{"compound": "intermetallic Sc3Zr", "space_group": "No. 12", "method": "r2SCAN meta-GGA", "lattice constant a [Å]": 6.521, "lattice constant b [Å]": 6.521, "lattice constant c [Å]": 9.651}
{"compound": "WTe2", "space_group": "P-6m2", "expt.": "WTe2 (Pmn21): density 9.43 g/cm³", "method": "r2SCAN+rVV10", "lattice constant a [Å]": 3.543, "lattice constant c [Å]": 28.90, "density [g/cm³]": 9.281, "mean distance to the nearest neighbour [Å]": 2.723, "mean spacing of the layers [Å]": 7.226}